Q: What does PBE0-D3(BJ)//ωB97X-D3(BJ) give for gaseous ZnEt2(AsH3) (name: (arsine)diethylzinc) (remark: not checked against measurements; the ion is at best metastable)?
A: The adiabatic electron affinity is -0.14 eV and the vertical detachment energy of the anion is 1.16 eV.

Task: estimate the B2GP-PLYP-D3(BJ)//ωB97X-D3(BJ) result for gaseous GaMe2(NEt2) (name: (diethylamido)dimethylgallium) (remark: not checked against measurements; the ion is at best metastable).
Answer: adiabatic electron affinity -0.27 eV and vertical detachment energy of the anion 0.53 eV

Task: estimate the ωB97M-V//ωB97X-D3(BJ) result for gaseous Ge(Me-amd) (name: (N,N'-dimethylacetamidinato)germanium) (remark: not checked against measurements; the ion is at best metastable).
Answer: adiabatic EA (anion rearranges during geometry optimization) -0.02 eV

Q: What does PBE0-D3(BJ)//ωB97X-D3(BJ) give for gaseous Cu(acac)(N2) (name: (acetylacetonato)(dinitrogen)copper) (remark: not checked against measurements; the ion is at best metastable)?
A: The adiabatic electron affinity is -0.09 eV and the vertical detachment energy of the anion is 0.53 eV.

Task: estimate the r2SCAN-D4//ωB97X-D3(BJ) result for gaseous GaH3(OMe2) (name: (dimethyl ether)trihydridogallium) (remark: not checked against measurements; the ion is at best metastable; a dipole-bound anion wouldn't show in this basis).
Answer: EA_ad (anion is a loosely bound fragment complex) -0.02 eV

Q: What does ωB97M-V//ωB97X-D3(BJ) give for gaseous Co(CO)2(NH3) (name: amminedicarbonylcobalt) (remark: not checked against measurements)?
A: The adiabatic electron affinity is 0.16 eV.

Q: What does ωB97M-V//ωB97X-D3(BJ) give for gaseous InCl(NSi2H6) (name: chloro(disilylamido)indium) (remark: not checked against measurements)?
A: The adiabatic electron affinity is 3.27 eV.

Q: What does CCSD(T)//ωB97X-D3(BJ) give for gaseous BCl2(OSiH3) (name: dichloro(siloxy)borane) (remark: not checked against measurements; the ion is at best metastable)?
A: The adiabatic electron affinity is -0.01 eV and the vertical detachment energy of the anion is 1.66 eV.

Task: estimate the r2SCAN-D4//ωB97X-D3(BJ) result for gaseous Si(CF3)F2 (name: difluoro(trifluoromethyl)silicon) (remark: this method's mean absolute error is over its lab check's limit).
Answer: adiabatic electron affinity 2.46 eV

Task: estimate the r2SCAN-D4//ωB97X-D3(BJ) result for gaseous Fe(PF3)3 (name: tris(trifluorophosphine)iron) (remark: not checked against measurements; a ground state's spin is unsure).
Answer: adiabatic electron affinity 2.12 eV and vertical detachment energy of the anion 2.33 eV

Task: estimate the r2SCAN-D4//ωB97X-D3(BJ) result for gaseous Nb(O)Me2 (name: dimethyloxoniobium) (remark: not checked against measurements; a ground state's spin is unsure).
Answer: adiabatic electron affinity 0.90 eV and vertical detachment energy of the anion 1.42 eV

Task: estimate the CCSD(T)//ωB97X-D3(BJ) result for gaseous TiI4 (name: titanium tetraiodide) (remark: not checked against measurements; a large triples correction).
Answer: adiabatic electron affinity 2.89 eV